DFT results

step HBr* → Br* + H* on the Al-terminated Al₃Ti(110) surface with a Br precoverage of 8.6 nm⁻², 1.4 nm² cell by r2SCAN+rVV10//rev-vdW-DF2 (remark: the same calculation in rev-vdW-DF2 missed its lab check on clean surfaces' barriers; the layer has a lower arrangement that the search missed; the surface itself rearranges; counts from the reactant's rearranged layer; may include a further rebuilding of the surface) -> saddle-point energy with respect to the gaseous reactant 0.68 eV, change in apparent activation energy relative to the clean surface, both measured from the gas phase 0.87 eV
hafnon (hafnium silicate), titanium at the hafnium position (TiHf), charge -2, spin 1, about Cs symmetry, nucleus: Si with 4 O at 1.60 to 1.64 Å, 3.66 Å from the atom with the most spin, mean of 2 alike by hybrid DFT (HSE06) -> Voronoi spin population of the atom 0.004 electrons, p-orbital spin population in the atom's PAW sphere 0.001 electrons, d-projected spin magnetization within the atom's PAW sphere 0.001 electrons
initial complex formed between Nb(CH₃)₃Cl₂ and HCOOH in the gas phase before protolytic cleavage to Nb(HCOO)(CH₃)₃Cl and HCl, singlet by ωB97X-D3(BJ) -> relative entropy at 298 K and 1 bar (vs. separated reactants) -161.9 J/(mol K), total Hirshfeld charge of the reactant 1 fragment -0.09 e
Mn_2 cluster on the clean Ta-terminated θ-TaN(0001) surface, lowest form found, unreacted with the surface by r2SCAN+rVV10 (remark: this method missed its lab check; the program warned about an electronic state; the slab's magnetism may be an artefact; its magnetic state differs between methods) -> Eb/n relative to isolated adatoms (positive = attractive) -0.30 eV, detachment energy of one atom to an isolated adatom -0.60 eV, average binding energy per atom of the supported cluster, free-atom reference (positive = bound) 3.31 eV
polar orthorhombic (Pca21) ZrO2 with Mg on 3.12% of the cation sites and Mo on 3.12% of the cation sites, stress-free, one quasi-random Zr30MgMoO64 cell, lowest unconstrained path found for polarization reversal in 32 formula units by r2SCAN+rVV10 -> average volume per cation in the transition-state structure 34.01 Å³, computed bandgap energy (at the transition state) 2.68 eV
Se/1H-WS₂ (one Se atom, pristine free-standing monolayer), at the transition state for passing through by r2SCAN+rVV10 (remark: bonds of the sheet break open; new bonds form within the sheet) -> distance d from the membrane midplane 0.25 Å, Bader charge q on the Se atom -0.12 e, Se magnetic moment integrated in the PAW sphere 0.00 Bohr magnetons, nearest-neighbour Se(guest)–S(sheet) separation 2.27 Å, nearest-neighbour Se(guest)–W(sheet) separation 2.43 Å, maximum displacement magnitude u_max among sheet atoms 1.40 Å
wurtzite AlN (space group P63mc), Co on Al's site, charge +1, spin 5/2, about C3v symmetry, nucleus: N with 4 Al at 1.88 to 1.91 Å, 3.08 Å from the atom with the most spin by r2SCAN on HSE06 geometries -> ¹⁴N nuclear quadrupole coupling constant -0.02 MHz, Voronoi spin population of the atom 0.005 electrons
Si dangling bond (back-bonded to two Ge and one O) near the HfO₂/SiO₂/Si₀.₇₅Ge₀.₂₅(001) interface with Si₀.₇₅Ge₀.₂₅ strained to Si, 0.4 Å into the Si0.75Ge0.25 from interface 4, the lower (001) face of Si0.75Ge0.25 against SiO2, total charge 0, reaction: Si-F → bare Si + F in a nearby bond by DFT (r2SCAN) (remark: one path at one site in one model; the bonds that change differ from those named; not checked against measurements) -> Ea,fwd 2.49 eV, backward barrier 0.68 eV, reaction energy, ΔE 1.82 eV
extra Ir atom in organosilicate glass (SiCOH), CH₂ bridge fraction 25%, mean over cells' lowest sites by HSE06 on r2SCAN geometries (remark: not checked against measurements; the glass is a bond-switching model; an electronic state is unsure; inside a band) -> trap level Et − Ev (+3/+2) -0.56 eV, trap level Et − Ev (+2/+1) -0.09 eV
Ge₄SSe₃ (space group P1̄), aluminum at the germanium position (AlGe), an ordered alloy, on the 2i site with 1 S + 2 Se neighbours at a mean 2.53 Å by DD-RSH-CAM (remark: a charge may not be stable; this method missed its lab check on levels) -> no-phonon line energy for hole trapping by the defect in charge state -1 0.72 eV, Franck–Condon shift for hole capture at charge -1 0.41 eV, classical barrier for nonradiative hole capture in charge state -1 0.05 eV
amorphous phase of InGaZnO₄ (3 K/ps quench), Ga atom (bonded to 4 O; 2.42 Å from the defect) at interstitial H (charge -1; as a hydroxyl; nearest metals Ga at 2.4 Å, Ga at 2.4 Å, Zn at 2.6 Å, Ga at 3.2 Å and Ga at 3.3 Å) by DFT (r2SCAN) (remark: such values missed their lab check; a learned potential made the glass; it may ionize in a larger cell; metals trap two of the electrons, and in HSE06 such forms are almost never as stable as charge +1; the sign means little, as η is near 1) -> NQCC C_Q for Ga-71 15.6 MHz, quadrupolar asymmetry 0.99
substitutional phosphorus at the Hf site in the 180° polarization domain wall lying on (010) in Pca2_1 Hf₀.₅Zr₀.₅O₂, with the tetragonal pattern reversed and the polar layers in register, which is locally Pbca, cations ordered in planes that alternate along c, charge +1, defect at (0, 0, 0) of the non-polar parent's cell, one defect per 53 Å² of wall, wall moving with oxygen crossing the cation plane by HSE06 on r2SCAN+rVV10 geometries (remark: not checked against measurements) -> domain-wall motion barrier without the defect, for the same wall area 0.849 eV